Simulation summary

- modderite (cobalt monoarsenide), (001)-oriented surface, 5.9 Å film: PBE vacuum work function 4.86 eV